Computed values

Calculations on the reaction Ru(EtCp)(dmpd) → C14H19Ru* + H* (by C-H scission; Ru(EtCp)(dmpd) = (2,4-dimethylpentadienyl)(ethylcyclopentadienyl)ruthenium) at a full inhibitor layer of butanethiol (bound by BuSH → C4H9S* + ½ H2; 5.7 per nm²), less one molecule per cell, on bare Ru(0001) surface (1.57 nm² supercell) with optB88-vdW//r2SCAN+rVV10 (remark: not checked against measurements) yield a reaction energy (from the separated reactants to the adsorbed products) of 1.57 eV. With HSE06-D3(BJ)//r2SCAN+rVV10, we obtain for the reaction N-H* + HfCl4 → N-HfCl3* + HCl at a full inhibitor layer of methanesulfonic acid (bound by MeSO3H + NH2* → CH3SO3* + NH3; 3.4 per nm²), less one molecule per cell, on amorphous Si3N4 with 4.3 NH2 and 4.3 NH per 100 Å² of surface (1.16 nm² supercell) (remark: not checked against measurements; its edge-sharing tetrahedra may be unusually reactive; one patch of a glass that a learned potential made; the slab has a lower form) a reaction energy (from the separated reactants to the adsorbed products) of -0.73 eV and a reaction energy (from the separated reactants to the separated products) of -0.25 eV. With optB88-vdW//rev-vdW-DF2, we obtain for Ru(CH2C(CH)CH2)* → Ru* + CH2C(CH)CH2* on the Al-terminated RuAl(100) surface (remark: this method puts whole depositions too far uphill) a reaction energy (each species adsorbed separately) of 0.00 eV. With rev-vdW-DF2, we obtain for the reaction Ti(CH3CH(CH3)O)3* → Ti(CH3CH(CH3)O)2* + CH3CH(CH3)O* on N/Ti-terminated TiN(100) (remark: this method puts whole depositions too far uphill) a reaction energy (each species adsorbed separately) of 0.85 eV. With optB88-vdW//rev-vdW-DF2, we obtain for dissociation of adsorbed cyclo[CH(SiH)CHCHCHCH] into cyclo[CH(Si)CHCHCHCH]* and H* on Ni/Si-terminated NiSi(111) (remark: not checked against measurements) a reaction energy (each species adsorbed separately) of -0.67 eV. With r2SCAN+rVV10//rev-vdW-DF2, we obtain for the F-transfer step from adsorbed MoO2F to the Mo(321) surface, MoO2F* → MoO2* + F* (remark: this method puts whole depositions too far uphill) a reaction energy (each species adsorbed separately) of -1.10 eV. Calculations on the surface reaction SiH2N(CH3)2_ads → N(CH3)2_ads + SiH2_ads on CoSi2(111), Si termination with optB88-vdW//rev-vdW-DF2 (remark: not checked against measurements) yield a reaction energy (each species adsorbed separately) of 0.35 eV. With r2SCAN+rVV10, we obtain for the etch step *TiBr2 + *Br → TiBr3(g) (the Ti is an adatom, and takes Br from the terrace) on Ti(0001) at a terrace loading of 0.8 Br/nm² (1.19 nm² surface cell) (remark: not checked against measurements; r2SCAN+rVV10's magnetism here may be an artefact) a reaction energy (to the adsorbed product in its lowest form found) of 0.32 eV. Calculations on bond scission in CH3C(CH2)N* yielding CH3C(CH)N* + H* on hexagonal MoSi2(10-11) terminated by Si atoms with rev-vdW-DF2 (remark: not checked against measurements) yield a reaction energy (each species adsorbed separately) of -0.26 eV. With rev-vdW-DF2//r2SCAN+rVV10, we obtain for the reaction AsH2* + H* → AsH* + H2(g) (elimination from an adsorbed fragment; the group's H leaves with the other site's H) at the two atoms of one dimer (Ge-AsH2 and Ge-H) on otherwise H-covered Si(001)-2×1 (2.36 nm² cell) (remark: not checked against measurements; the path's product lies well above the lowest) a reaction energy (to the adsorbed products, before desorption) of 1.61 eV. With optB88-vdW//rev-vdW-DF2, we obtain for *Cu(C2H4) → *Cu + *C2H4 on Cu(111) (remark: this method puts whole depositions too far uphill) a reaction energy (each species adsorbed separately) of 0.57 eV. Calculations on the reaction O-H* + Hf(NEtMe)4 → O-Hf(NEtMe)3* + HNEtMe (Hf(NEtMe)4 = tetrakis(ethylmethylamido)hafnium) at a full inhibitor layer of (dimethylamino)trimethylsilane (bound by SiMe3(NMe2) + H* → SiC3H9* + C2H7N; 2.5 per nm²) on a-HfO2 with a surface OH coverage of 6.7 per nm² (1.19 nm² supercell) with r2SCAN+rVV10 (remark: not checked against measurements; a surface atom is drawn up, over an unknown barrier; one patch of a glass that a learned potential made) yield a reaction energy (from the separated reactants to the adsorbed products) of -0.32 eV. Calculations on the etch step H(g) → H (on the site's own Si), with the surface's Ge-Si parted (the first reaction of H• near the Si-Ge dimer bond of (*Ge)2(*GeH)SiH; Ge in place of three of the site's Si neighbours) on Si(100)-(2×1), with one H on each dimer atom (1.18 nm² cell) with HSE06-D3(BJ)//r2SCAN+rVV10 with a CCSD(T) cluster correction (remark: not checked against measurements) yield a reaction energy (from the separated reactants to the product) of -1.06 eV. Calculations on the reaction BuCCH → C6H9* + H* (by C-H scission; BuCCH = 1-hexyne) on a-Al2O3 with a surface OH coverage of 7.2 per nm² (1.11 nm² supercell) with HSE06-D3(BJ)//r2SCAN+rVV10 (remark: not checked against measurements; one patch of a glass that a learned potential made; the slab has a lower form) yield a reaction energy (from the separated reactants to the adsorbed products) of -0.24 eV. With RPBE//rev-vdW-DF2, we obtain for the reaction CH2C(O)CHC(CH2)O* → CH2C(O)CHC(CH)O* + H* on Rh(211) (remark: not checked against measurements) a reaction energy (each species adsorbed separately) of 0.11 eV. Calculations on the etch step *TiF + HF(g) → *TiF-F + H (on 1 O) (HF splitting its H-F bond; once the site has reacted with 1 HF) on bare tetragonal SrTiO3(001), TiO2-ended (1.21 nm² cell) with r2SCAN+rVV10 (remark: not checked against measurements; a surface atom is also pulled from its site) yield a reaction energy (from the separated reactants to the product) of -0.80 eV.